| Compound | Case | Functional | Remark | Ti 2p3/2 core-level shift with respect to the substrate line [eV] |
|---|---|---|---|---|
| bare TiN (100) substrate | surface Ti atom (bonded to 5 N, and to O of the adsorbate; 0.1 Å above the adsorbate-free surface's top heavy atom; one of 2 alike) beside intact adsorbed O2, θ = 0.86 nm⁻² | PBEsol ΔSCF on r2SCAN+rVV10 geometries | its lab check passed, but had no case like this | 0.44 |